Calculated properties

| Crystal | Case | Method | Remark | log10 of the equilibrium fractional coverage by the intact molecule at 250 °C, ignoring reactions |
|---|---|---|---|---|
| amorphous SiO2 with Si-bound CH3 groups at an areal density of 4.1 nm⁻² | MoOCl4 adsorbed, lateral cell area 1.45 nm², under 10 Pa of gas | transition-state theory on rev-vdW-DF2//r2SCAN+rVV10 | not checked against measurements; one patch of a glass that a learned potential made; the slab may have a lower form | -8.8 |